DFT results

According to r2SCAN+U, CuMgV₂O₇ in P2/c, no. 13 has a magnetization M of 0.0 μB per atom.
At the r2SCAN level, Ni3PtCu in C2/m shows a magnetization M of 0.4 μB per atom.
At the r2SCAN level, Ca₃V₂O₃S₄ in P6₃, no. 173 shows a magnetization M of 0.2 μB per atom.
According to r2SCAN, LaZrGe in P4/nmm, no. 129 has a magnetization M of 0.0 μB per atom.
According to r2SCAN+U, CaTi2O4 in Pnma has a magnetization M of 0.0 μB per atom.
At the r2SCAN level, Rb₃Sr₂PuO₆ in C2/m, no. 12 shows a magnetization M of 0.0 μB per atom.
According to r2SCAN, TiNi in P-3 has a magnetization M of 0.0 μB per atom.
According to r2SCAN, NiIrZnSn in F4̄3m, no. 216 has a magnetization M of 0.0 μB per atom.
According to r2SCAN, Ag2NiGeS4 in P1 has a magnetization M of 0.0 μB per atom.
At the r2SCAN level, Ba₉In₃N₂ in P3̄m1, no. 164 shows a magnetization M of 0.2 μB per atom.
According to r2SCAN, Co₇Se₈ in P3₁21, no. 152 has a magnetization M of 0.0 μB per atom.
Measurements on Na5Cr3F14 (α) find a saturation moment per atom of 0.135 μB (powder, extrapolated to 0 K). At the r2SCAN+U level, Na5Cr3F14 in P21/c shows a magnetization M of 0.0 μB per atom.
At the r2SCAN level, Co₂Ni₈Ir in C2/m, no. 12 shows a magnetization M of 1.0 μB per atom.
At the r2SCAN level, Ti₃Mn₄Ga in P4/mmm, no. 123 shows a magnetization M of 0.0 μB per atom.
At the r2SCAN level, Ba₈SrAu₄ in C2/m, no. 12 shows a magnetization M of 0.0 μB per atom.
According to r2SCAN, YSc₂Rh in Pnma, no. 62 has a magnetization M of 0.1 μB per atom.
At the r2SCAN level, WNi14Ge in P4/mmm shows a magnetization M of 0.0 μB per atom.
At the r2SCAN+U level, goethite (FeO(OH)) in Pnma shows a magnetization M of 0.0 μB per atom.
According to r2SCAN, Sr₃YMg₄ in P4/mmm, no. 123 has a magnetization M of 0.0 μB per atom.
At the r2SCAN level, NiPdPtGa in F4̄3m, no. 216 shows a magnetization M of 0.0 μB per atom.
At the r2SCAN level, Ba₂CuTi₂F₁₄ in C2/c, no. 15 shows a magnetization M of 0.1 μB per atom.
According to r2SCAN, Na₂IrTeO₆ in R3, no. 146 has a magnetization M of 0.1 μB per atom.
According to r2SCAN+U, MnIn₂F₈ in C2/m, no. 12 has a magnetization M of 0.0 μB per atom.
According to r2SCAN+rVV10, La₆GeSb₂ in Amm2, no. 38 has a magnetization M of 0.2 μB per atom.